Computed values

* Ti/Cu(111) (single adatom): RPBE (remark: the same calculation in r2SCAN+rVV10 missed its lab check on barriers) hopping diffusion barrier in the easiest direction 0.007 eV
* a single Co adatom on Mo(110): r2SCAN+rVV10 (remark: this method missed its lab check on barriers; functionals disagree on its spin) hopping diffusion barrier in the easiest direction 0.387 eV